- Ni2Mn3O8 (nickel manganese oxide) in C2/m: Boltzmann equation in r²SCAN+U+rVV10 (remark: without scattering by spins) lowest directional κ_L at 300 K (r2SCAN+U, phonon BTE) 18.20 W/(m K), r2SCAN+U Boltzmann-transport phonon thermal conductivity anisotropy factor (highest/lowest direction) at T = 300 K 2.00, average lattice thermal conductivity at 300 K (dispersion-corrected r2SCAN+U) 30.04 W/(m K)
- intermetallic Zr4TcZn3 in P4/mmm: r²SCAN, from the Fermi surface average plasma frequency 2.93 eV